When a neutral vacancy on the In sublattice (site 2 of 2) in scandium indium aluminum nitride ScInAlN₃ (P2/m, No. 10) (48-site supercell) is calculated with r²SCAN+D3(BJ), the largest spin moment on one atom is 0.101 μB.
We ran DFT (r2SCAN) on MnGaAlO4 (Cmcm) (remark: not the ground state) and found that its largest spin moment on one atom is 4.417 μB.
We ran DFT (r2SCAN) on the lanthanum scandium iron oxide La₂ScFeO₆ (P1̄, No. 2) (remark: not the ground state) and found that its largest spin moment on one atom is 4.109 μB.
We ran HSE03 on the (100) surface of RaMnSbF (P4/nmm) (4.5 Å film) (remark: not the ground state) and found that its largest spin moment on one atom is 4.048 μB.
We ran r²SCAN+rVV10 on the rubidium cobalt nickel sulfide Rb₂Co₂NiS₄ (Fmmm, No. 69) and found that its largest spin moment on one atom is 1.036 μB.
We ran r²SCAN+SOC on a (112̄0)-oriented surface of potassium iridium fluoride KIrF₆ (R3̄m, No. 166) (thickness t = 3.8 Å) and found that its largest spin moment on one atom is 1.086 μB and its largest orbital moment on one atom, in size is 0.280 μB.
When Mg₄MnSTe₄(100) (I4̄, No. 82) (thickness t = 9.8 Å) is calculated with DFT-PBEsol, the largest spin moment on one atom is 4.188 μB.
When a (001)-oriented surface of indium vanadium oxide In₂VO₅ (Cmcm, No. 63) (thickness t = 10.3 Å) is calculated with MVS, the largest spin moment on one atom is 0.982 μB.
When H4Pb2CuO4Cl2 (P4mm) is calculated with PBEsol+SOC, the largest spin moment on one atom is 0.605 μB and the largest orbital moment on one atom, in size is 0.125 μB.
We ran HISS on Mg2ZnNiO4 (Pm) and found that its largest spin moment on one atom is 1.746 μB.
We ran hybrid DFT (HSE06) on Na2UO3 (C2/m) and found that its largest spin moment on one atom is 1.613 μB.
When a (010)-oriented surface of potassium manganese fluoride KMnF₄ (P2₁/c, No. 14) (thickness t = 3.8 Å) is calculated with hybrid DFT (HSE06), the largest spin moment on one atom is 3.406 μB.